We ran rMGGAC on TaTe$_{4}$Cl (C2/c) and found that its directional harmonic mean hole mass ⟨1/m$_{h}$*⟩⁻¹ is 0.640 m_0. We ran EAM (force field) on Co2NiPtCu6 (Pm) and found that its shear sound speed (polycrystalline) is 2.336 km s⁻¹ and its Debye temperature derived from elastic moduli is 344.2 K. When neutral antisite Se on the Te sublattice (site 4 of 4) in In$_{8}$Te$_{4}$Se$_{3}$S (P3m1) (pure-element reservoirs, 48-atom supercell) is calculated with HSE06+D3(BJ) (remark: doubtful: it includes the strain energy of another functional's geometry), the energy of formation is -0.3 eV. We ran r²SCAN on Mg substituting for Ir in NbIr3 (Pm-3m) (1 in 24) and found that its lattice parameter a is 3.906 Å, its mean dopant–neighbour distance over the 12 closest atoms is 2.792 Å and its volumetric strain based on volume per atom is 0.492 %. We ran HSE06 on Mn$_{3}$N(11-20) (P-6m2) (d$_{slab}$ = 5.1 Å) and found that its theoretical band gap is 0.0 eV. We ran r2SCAN-L on NbWSe$_{4}$ (Pm) and found that its DOS within ~0.4 eV of E$_{F}$ is 0.460 states/eV per atom. We ran PBEsol on AgTeSe4 (P2/c) and found that its mean atomic volume is 26 Å^3/atom. When Pb substituting for Al (site 3 of 3) in RuNi$_{4}$Al$_{5}$ (P4/mmm) (1 out of 20) is calculated with r²SCAN, the lattice parameter a is 2.941 Å, the unit-cell parameter c is 14.30 Å, the mean dopant–neighbour distance over the 14 closest atoms is 2.765 Å and the volumetric strain based on volume per atom is 2.240 %. We ran r2SCAN+rVV10 on Nb substituting for Mo in H2MoO3Cl2 (Pmn21) (1 in 4) and found that its theoretical largest energy gap near the Fermi level is 1.790 eV and its theoretical electronic gap between occupied and empty levels is 0.585 eV. We ran HSE06 on a neutral N vacancy (site 6 of 8) in ZnN6 (C2) (42-atom cell) and found that its theoretical largest energy gap near the Fermi level is 2.452 eV, its theoretical electronic gap between occupied and empty levels is 2.452 eV, its net spin magnetisation per cell is 1 μ_B and its largest local magnetic moment (spin contribution) is 0.203 μ_B. When Hg substituting for Au in La2Ni4AuSb3 (P-4m2) (1 in 4) is calculated with PET-OMAD-S (machine-learned potential), the substitution energy E$_{sub}$ is 0.2 eV. We ran MACE-MPA-0 (machine-learned potential) on Co$_{2}$Cu$_{5}$ (R-3m) and found that its bulk modulus B is 143 GPa.